Al4GaSb5 [I-4m2] by DFT-PBEsol (remark: doubtful) → mean electronic relative permittivity 13.27, long-wavelength refractive index (mean over directions) 3.643